First-principles data

hybrid DFT (HSE06) predicts that a F dopant on an O site complexed with an Al-site vacancy in corundum (Al2O3) (charge -1, spin 1/2, about C1 symmetry, nucleus: O with 3 Al at 1.87 to 1.94 Å, with the most spin) has an a_iso(¹⁷O) of -53.1 MHz, a ¹⁷O dipolar hyperfine coupling T (A∥ = a_iso + 2T) of -123 MHz, an oxygen-17 quadrupole coupling constant (QCC) of -13.2 MHz, an electric field gradient asymmetry parameter of 0.22, a Voronoi spin population of the atom of 0.795 electrons and an atomic s spin population ρs (PAW sphere) of 0.012 electrons. PBEsol on HSE06 geometries predicts that Au on Si's site in α-quartz SiO2 (P3221) (charge +1, spin 1, about C1 symmetry, nucleus: O with 2 Si at 1.60 to 1.63 Å, 4.17 Å from the atom with the most spin) has an a_iso(¹⁷O) of -0.43 MHz, a ¹⁷O dipolar hyperfine coupling T (A∥ = a_iso + 2T) of -4.71 MHz, an oxygen-17 quadrupole coupling constant (QCC) of -4.41 MHz and a Voronoi spin population of the atom of 0.057 electrons. hybrid DFT (HSE06) predicts that a native Hf interstitial in monoclinic HfO2 (charge +1, spin 1/2, about C1 symmetry, nucleus: O with 5 Hf at 2.15 to 2.47 Å and 1 O at 2.43 Å, 2.47 Å from the atom with the most spin) has an a_iso(¹⁷O) of -14.2 MHz, a ¹⁷O dipolar hyperfine coupling T (A∥ = a_iso + 2T) of -1.21 MHz, an oxygen-17 quadrupole coupling constant (QCC) of -2.28 MHz, an electric field gradient asymmetry parameter of 0.41, a Voronoi spin population of the atom of 0.013 electrons and an atomic s spin population ρs (PAW sphere) of 0.001 electrons.